Ba4Pt4Ga6SnPb in P1 | DFT-LDA (remark: doubtful: it includes the strain energy of another functional's geometry) | formation enthalpy: -0.71 eV atom⁻¹
SiS2 in Pna21, (110) surface, 13.9 Å film | r2SCAN meta-GGA | conduction band minimum below the vacuum level: 5.08 eV
(10-10)-oriented SnCoF6 surface in R-3, 4.5 Å slab | HSE12 | calculated energy gap: 2.49 eV
Mg2PbSn2Se2Te3 in Immm | DFT (PBEsol) | electron effective mass: 0.26 m_0
ZnCu2RuY4 in R-3m, cadmium incorporated on the copper sublattice, 1 out of 8 | DFT (PBEsol) | substitution energy E_sub: -0.20 eV
ZnNi3Sc2 in P6_3/mmc, magnesium incorporated on the scandium sublattice, 1 out of 12 | HSE06 hybrid DFT (remark: doubtful: it includes the strain energy of another functional's geometry) | substitution energy E_sub: 0.36 eV
ordered Ba2.5Ca0.5Mg2 in P4/mmm | MACE-MPA-0 (machine-learned potential) | isotropic shear modulus μ (Hill approximation): 11.68 GPa | Young's modulus (Voigt–Reuss–Hill average): 28.35 GPa | second-order elastic constant C11: 25.56 GPa | second-order elastic constant C12: 11.16 GPa | second-order elastic constant C13: 12.48 GPa | second-order elastic constant C33: 25.30 GPa
CmCdO2 in P4/mmm | WC (remark: doubtful: it includes the strain energy of another functional's geometry) | CmO–CdO mixing enthalpy (both reference phases in space group Fm-3m): 1.923 meV per atom
Eu2O2S in P-3m1, neutral sulfur vacancy, supercell of 30 atoms | r2SCAN meta-GGA | density of electronic states g(E) within roughly 0.4 eV on either side of the Fermi level: 0.700 states/eV per atom | electron spin polarization in an energy window around EF: 99.82 % | net spin magnetic moment per cell: 74 μ_B | largest local magnetic moment (spin contribution): 6.164 μ_B
CdAl2SnO6 in R3, neutral Cd-on-Al antisite (site 1 of 2), 40-atom cell, from the pure elements | r2SCAN meta-GGA (remark: doubtful) | E_form: 7.82 eV
Pt9TiHf2 in P4/mmm, neutral antisite platinum on the hafnium sublattice, 48-atom cell, μi = μi(pure element) | r2SCAN+D3(BJ)-ATM+SOC (remark: doubtful: it includes the strain energy of another functional's geometry) | E_form: 4.26 eV
HgCd5S4Te2 in P1, neutral interstitial cadmium, 24-atom cell, μi = μi(pure element) | HSE06 hybrid DFT (remark: doubtful: it includes the strain energy of another functional's geometry) | E_form: 1.37 eV